Crystal & Space group & Case & Functional & Remark & Result & observed \\
\hline
ScPdCuSn & F-43m, cubic & - & PET-MAD-S 1.6 (machine-learned potential) & - & lowest optical phonon at the zone centre (negative if imaginary) 92.86 cm⁻¹ & - \\
Co$_2$Pt$_4$Ni$_3$ & C2/m, monoclinic & - & PET-OMat-S (machine-learned potential) & - & shear modulus (Hill average) 88.94 GPa; Young's modulus (Hill average) 231.4 GPa; highest zone-centre vibration of the computed cell 233.8 cm⁻¹; Poisson's ratio (Hill average) 0.301; longitudinal speed of sound in a polycrystal 4.543 km/s; transverse speed of sound in a polycrystal 2.426 km/s & - \\
AgSbS$_3$ & C2/m, monoclinic & - & DFT-r2SCAN & - & calculated band gap 0.0 eV & - \\
(100)-oriented BaH$_2$TeO$_2$F$_4$ surface & Pmn2$_1$, orthorhombic & 8.2-Å-thick slab & DFT-r2SCAN & - & surface energy 0.2 J/m² & - \\
A15 Ti$_3$Pd & - & Nb$_{Ti}$ center, 1 out of 24 & DFT-r2SCAN & - & lattice constant a 5.046 Å; mean distance from the doped site to its 14 nearest neighbours 2.943 Å; change in volume per atom 0.319 % & - \\
(110)-oriented W$_5$Ag$_2$ surface & C2/m, monoclinic & 8.7-Å-thick slab & DFT-PBEsol & - & surface energy 2.9 J/m² & - \\
IrCo$_3$Ag$_3$Cu & P-4m2, tetragonal & neutral Cu$_{Ir}$ center, 32-atom supercell, referenced to the pure elements & DFT-r2SCAN & doubtful: it includes the strain energy of another functional's geometry & formation energy -0.9 eV & - \\
PtTa2S2Se4 & - & sheet & DFT (LDA) & - & work function 5.5 eV & - \\
(100)-oriented KNaMoO$_2$F$_4$ surface & P4/nmm, tetragonal & 9.0-Å-thick slab & DFT-HSE06 & - & calculated band gap 3.3 eV & - \\
Pb5HgTe6 & C2/m & - & PET-MAD-S 1.6 (machine-learned potential) & - & lowest optical phonon at the zone centre (negative if imaginary) 20.40 cm⁻¹ & - \\
La3Fe2B2N3 & I4/mmm & - & r2SCAN+rVV10 & - & calculated band gap 0.0 eV & - \\
KO$_3$I & P2$_1$/m, monoclinic & - & DFT-PBEsol & doubtful & formation energy -1.1 eV per atom & formation enthalpy -508.2 kJ/mol (monoclinic, 298 K) \\